First-principles data

| compound | symmetry | system | theory | remark | result |
|---|---|---|---|---|---|
| Pd₂AuIn₂ | P3m1 | - | r2SCAN | - | volumetric mass density 11.01 g cm⁻³; mean nearest-neighbour distance 2.686 Å; a-axis lattice constant 4.494 Å; cell length c 5.513 Å; average Pd-site bond length (11 nearest neighbors) 2.850 Å |
| CuTi₂Sb₂P | Cm | - | r²SCAN+SOC | - | mean atomic volume 18 Å3/atom |
| Mg2STe | I-42d | at 1 GPa | r2SCAN | - | calculated energy gap 3.2 eV |
| V5Pd | Cmmm | - | PBEsol | without LO-TO splitting | maximum zone-center phonon frequency (no LO-TO splitting) 291 cm^-1 |
| HgSiSbH | P3m1 | - | rev-vdW-DF2 | without LO-TO splitting | maximum zone-center phonon frequency (no LO-TO splitting) 2066 cm^-1 |
| B20 RuGe | - | +1% [110] uniaxial strain | r2SCAN | - | frequency of the lowest Γ-point optical mode (negative values denote imaginary frequencies) 118.7 cm^-1 |
| HfZrNi₄Cu₆ | Immm | - | PET-OMat-S (machine-learned potential) | - | K0 151 GPa |
| VNO2F6 | Cmmm | - | r²SCAN+D3(BJ)-ATM | - | ΔEf -2.0 eV per atom |
| HfTiNbSn | P4mm | - | HSE06 | - | ΘD (elastic) 310.3 K |
| CaMg₂NP | P4/mmm | - | MS2 | - | calculated Eg (direct) 0.523 eV |
| InAl₅N₆ | P31m | - | RPA@r²SCAN | - | ΔEf -1.3 eV per atom |
| Al₂AsP | C222 | - | PBEsol | - | K0 79 GPa |
| Nb₄S₃Se₅ | P3m1 | -1.2% [11̄00] uniaxial strain | r²SCAN+D3(BJ) | - | mean atomic volume 21 Å3/atom |
| Al₃BN₂P₂ | P4̄m2 | under 12 GPa | PBE0-1/3 | - | calculated energy gap 2.2 eV |
| AgSb3O6 | P2/m | - | AM05 | doubtful | hole effective mass (harmonic mean over directions) 1.215 m_0 |
| Fe4HfSi3 | P4/mmm | - | HISS | - | mean atomic volume 11 Å3/atom |
| V₃Ru | Pm3̄n | - | LDA | - | ΔEf -0.3 eV per atom |
| Ba₂BeN₂ | I4/mmm | +0.75% [100] uniaxial strain | revTPSS | - | strain energy per atom 0.282 meV per atom; uniaxial stress (tension positive) 0.625 GPa |
| SnSi₉ | Imm2 | - | r2SCAN | - | mean atomic volume 21 Å3/atom |
| YZrB₄ | P6/mmm | - | mBEEF | - | near-Fermi-level density of states (DOS, window half-width ≈ 0.2 eV) 0.226 states/eV per atom |
| Zr₂Sn | Cmmm | - | AM05 | doubtful: it includes the strain energy of another functional's geometry | ΔEf -0.5 eV per atom |
| ReRh₂ | Immm | - | HSE06 | - | K0 349 GPa |
| In₂SSeTe | Cm | - | PET-OMat-S+D3(BJ) (machine-learned potential) | - | K0 25 GPa |
| ZnSnTeO₆ | P312 | - | r2SCAN | - | volumetric mass density 6.432 g cm⁻³; mean nearest-neighbour distance 1.978 Å; a-axis lattice constant 5.204 Å; cell length c 4.489 Å; average Zn-site bond length (6 nearest neighbors) 2.174 Å |